DFT results

Formula  Space group  Case  Method  Peak thermoelectric power factor per relaxation time at 300 K [×10¹⁰ W/(m K² s)]  Peak thermoelectric power factor per relaxation time at 600 K [×10¹⁰ W/(m K² s)]  Peak thermoelectric power factor per relaxation time at 900 K [×10¹⁰ W/(m K² s)]
SrAuScSe$_{3}$  P2$_{1}$/m  negative charge carriers (e⁻)  HSE06 + spin-orbit coupling  4.9  11  17
KSbF$_{6}$  P4$_{2}$/mcm  negative charge carriers (e⁻)  HSE06 + spin-orbit coupling  3.7  10  17
Sc$_{3}$InS$_{6}$  R3  negative charge carriers (e⁻)  HSE06 + spin-orbit coupling  18  36  45
BaCa3Si10O6N12  P1  electrons  r2SCAN + spin-orbit coupling  4.7  9.7  14